Within r2SCAN+U, Mg6CrVO8 (P4/mmm) is found to have a width of the hyperbolic frequency range of 0.46 eV and a ⟨ε_2^inter⟩ (800–2500 nm) of 1.2.

Within r2SCAN+rVV10, NiTeSe (P3m1) is found to have a width of the hyperbolic frequency range of 0.00 eV and a ⟨ε_2^inter⟩ (800–2500 nm) of 41.

tetragonal Rh2PdIn3 (P4/mmm, tetragonal) was studied in r2SCAN, where its width of the hyperbolic frequency range equals 0.00 eV and its ⟨ε_2^inter⟩ (800–2500 nm) equals 27.

Within r2SCAN, monoclinic Ta3Nb4W2 (C2/m, monoclinic) is found to have a width of the hyperbolic frequency range of 0.00 eV and a ⟨ε_2^inter⟩ (800–2500 nm) of 26.